r2SCAN run on Ru (P63/mmc), interstitial Ar, most stable site, Ar next to 4 Ru finished: minimum Ar-Ru distance = 2.08 Å, Ar offset from the nearest ideal Ru position = 1.49 Å